Computed values

r2SCAN on HSE06 geometries run on 4H-SiC, defect pair of sulfur incorporated on the carbon sublattice and vanadium incorporated on the silicon sublattice, 4H polytype, charge +2, spin 1/2, on the quasi-cubic site of C and the quasi-cubic site of Si, about Cs symmetry, nucleus: V with 4 C at 1.88 to 2.33 Å, 1 S at 2.38 Å and 1 Si at 2.61 Å, part of the defect and with the most spin (remark: transition-metal guests' couplings missed their lab check; the orbital term is left out, and may be large) finished: isotropic ⁵¹V hyperfine coupling a = -61.6 MHz, axial ⁵¹V hyperfine coupling b (A∥ = a + 2b) = -78.0 MHz
HSE06 run on Si2N2O (Cmc21), vanadium (V, which isn't a vacancy) on Si's site, charge -1, spin 1, about C1 symmetry, nucleus: V with 1 O at 1.81 Å and 3 N at 1.92 to 1.95 Å, part of the defect and with the most spin (remark: transition-metal guests' couplings missed their lab check; the orbital term is left out, and may be large) finished: isotropic ⁵¹V hyperfine coupling a = -98.3 MHz, axial ⁵¹V hyperfine coupling b (A∥ = a + 2b) = -28.5 MHz
r2SCAN on HSE06 geometries run on wurtzite ZnO (#186), vanadium incorporated on the zinc sublattice, charge +1, spin 1, about C3v symmetry, nucleus: V with 4 O at 1.91 to 1.92 Å, part of the defect and with the most spin (remark: transition-metal guests' couplings missed their lab check; the orbital term is left out, and may be large) finished: isotropic ⁵¹V hyperfine coupling a = -80.7 MHz, axial ⁵¹V hyperfine coupling b (A∥ = a + 2b) = 6.95 MHz